Q: What does hybrid DFT (HSE06) give for a defect pair of a native N interstitial and a substitutional Mn impurity at the Ga site in hexagonal GaN (charge -1, spin 2, about Cs symmetry, nucleus: N with 1 N at 1.41 Å, 2 Ga at 1.85 to 2.02 Å and 1 Mn at 1.92 Å, part of the defect, 1.92 Å from the atom with the most spin, mean of 2 alike)?
A: The isotropic ¹⁴N hyperfine coupling a is -1.09 MHz, the axial ¹⁴N hyperfine coupling b (A∥ = a + 2b) is -2.09 MHz, the quadrupole coupling eQVzz/h of ¹⁴N is 3.61 MHz, the field-gradient asymmetry η is 0.86, the net spin on the atom (in its Voronoi cell) is -0.115 electrons and the net s spin on the atom (in its PAW sphere) is -0.004 electrons.

Task: estimate the r2SCAN on HSE06 geometries result for a substitutional Na impurity at the Al site in w-AlN (charge 0, spin 1, about Cs symmetry, nucleus: N with 4 Al at 1.87 to 1.90 Å, 2.85 Å from the atom with the most spin, mean of 2 alike) (remark: in a test radical the isotropic part was over 25% off the all-electron value).
Answer: isotropic ¹⁴N hyperfine coupling a 2.31 MHz and axial ¹⁴N hyperfine coupling b (A∥ = a + 2b) 1.60 MHz